Simulation summary

Formula, Space group, Functional, Result
tetragonal AcC₂, "I4/mmm, tetragonal", r²SCAN, states at Fermi level with spin-orbit coupling 0.32 per eV per atom
K2TcF6, P-3m1, r2SCAN shifted to the HSE06 gap, onset of direct absorption at 1 per μm 4.51 eV; calculated onset above band gap 0.09 eV; onset of direct absorption at 10 per μm 7.41 eV; direct absorption at 589 nm 0.00 per μm; efficiency of an ideal solar cell 0.5 μm thick by direct absorption 0.0 %
cubic RhNb₆Sb, "Pm3̄, cubic", r²SCAN, field gradient Vzz (Nb) -8.01 ×10²¹ V/m²; field gradient's asymmetry (Nb) 0.45; quadrupole coupling size (Nb) 62.0 MHz; highest NQR line (Nb) 10.2 MHz; field gradient Vzz (Rh) 0.00 ×10²¹ V/m²; field gradient Vzz (Sb) 0.00 ×10²¹ V/m²
triclinic MoTe₂Se₂Br, "P1̄, triclinic", r2SCAN+rVV10, mean Bader charge (Mo) 0.98 e; mean Bader charge (Te) 0.23 e; mean Bader charge (Se) -0.46 e; mean Bader charge (Br) -0.53 e